PBEsol gives Pt$_4$Cu$_3$ (space group I4/mmm) a density of electronic states g(E) within roughly 0.4 eV on either side of the Fermi level of 0.945 states/eV per atom.